Simulation summary

Calculations on TiCN₂ (space group P2/c) with r²SCAN yield a net magnetic moment of 0.0 μB per atom.

Calculations on the Co-Rh-Pt compound Co₁₂Rh₃Pt (space group Im3̄m) with r²SCAN yield a formation energy of 0.0 eV per atom.

With GGA-PBEsol, we obtain for the (001) surface of LaFe2Si2 (space group I4/mmm) (no spin) a work function of 2.0 eV.

With r²SCAN, we obtain for copper carbide (Cu₂C) (space group P3̄m1) a density of 8.09 g/cm³, an energy above competing phases of 73 meV/atom, a cohesive energy of 5.06 eV/atom and a states at Fermi level of 0.21 per eV per atom.

Calculations on mercury gold telluride (HgAuTe₂) (space group R3̄m) with r²SCAN+rVV10 yield a formation energy of 0.0 eV per atom.

With r²SCAN+rVV10, we obtain for iron tantalum nitride (FeTa₃N₆) (space group R3̄) (remark: the magnetic order is undecided) a net magnetic moment of 0.3 μB per atom.

With GGA-PBEsol, we obtain for antiperovskite MgCo₃C a volume of 10 Å³ per atom.

With r²SCAN+rVV10, we obtain for α-GeSe a density of 5.37 g/cm³ and a cohesive energy of 3.60 eV/atom. When GeSe (Pnma) is measured, the density is 5.52 g/cm³ (orthorhombic) and the cohesive energy is 642 kJ/mol (heats of formation).